First-principles data

Hf$_5$AlSn$_2$ [#15], tantalum on the hafnium site (15-fold site), 1 in 20
functional: HSE06
substitution energy: 0.52 eV

B2 W$_{0.5}$Mo$_{0.5}$, tantalum on the tungsten site, 1 in 16
functional: r2SCAN
substitution energy: -0.70 eV

AgS$_2$ [#69], cadmium on the silver site, 1 in 10
functional: HSE06+D3(BJ)
remark: doubtful: it includes the strain energy of another functional's geometry
substitution energy: -0.35 eV

CsCrP$_2$S$_7$ [#5], chlorine on the sulfur site (site 1 of 4), 1 in 28
functional: MACE-MPA-0 (machine-learned potential)
substitution energy: -0.01 eV

LuRhSn [#157], copper on the rhodium site (next to 6 Lu and 3 Sn), 1 in 9
functional: r2SCAN
substitution energy: 0.96 eV

δ-strontium metasilicate, potassium on the strontium site (site 3 of 3), 1 in 6
functional: PBEsol
substitution energy: 4.75 eV

ordered SnS$_{1.5}$Te$_{0.5}$, bismuth on the tin site (next to 4 S and 2 Te) in a sheet, 1 in 12
functional: PBEsol
substitution energy: 0.97 eV

Ta$_3$Al$_2$C [#213], boron on the carbon site, 1 in 4
functional: LAK
substitution energy: 0.39 eV